DFT results

## PdPtBi4 [P4/mmm]
r²SCAN+rVV10 results
wavelength of the dip in reflectivity: 610 nm
reflectance at the local minimum of the reflection spectrum: 54 %

## La3PSe2 [Immm]
r²SCAN+rVV10 results
wavelength of the dip in reflectivity: 660 nm
reflectance at the local minimum of the reflection spectrum: 7 %

## LaMgRh2Si2 [P-3m1]
DFT-r2SCAN results
wavelength of the dip in reflectivity: 660 nm
reflectance at the local minimum of the reflection spectrum: 42 %

## Ti2RuGa2 [P4/mbm]
DFT-r2SCAN results
wavelength of the dip in reflectivity: 480 nm
reflectance at the local minimum of the reflection spectrum: 55 %

## K3AgAu2Cl9 [P-3m1]
r²SCAN+rVV10 results
wavelength of the dip in reflectivity: 440 nm
reflectance at the local minimum of the reflection spectrum: 2 %

## MgHf4SnC2 [P-6m2]
DFT-r2SCAN results
wavelength of the dip in reflectivity: 750 nm
reflectance at the local minimum of the reflection spectrum: 50 %

## YNb2Co2 [I4/mmm]
DFT-r2SCAN results
wavelength of the dip in reflectivity: 630 nm
reflectance at the local minimum of the reflection spectrum: 49 %

## LaMg2Ni2 [I4/mmm]
DFT-r2SCAN results
wavelength of the dip in reflectivity: 530 nm
reflectance at the local minimum of the reflection spectrum: 58 %

## ZrIr2Pd [P4/mmm]
DFT-r2SCAN results
wavelength of the dip in reflectivity: 620 nm
reflectance at the local minimum of the reflection spectrum: 49 %

## C14 Laves phase CsNa2 [P63/mmc]
DFT-r2SCAN results
wavelength of the dip in reflectivity: 390 nm
reflectance at the local minimum of the reflection spectrum: 61 %

## LaZn2GaGe [P4/nmm]
DFT-r2SCAN results
wavelength of the dip in reflectivity: 490 nm
reflectance at the local minimum of the reflection spectrum: 55 %

## Mg6AgGa5 [Cmmm]
DFT-r2SCAN results
wavelength of the dip in reflectivity: 620 nm
reflectance at the local minimum of the reflection spectrum: 69 %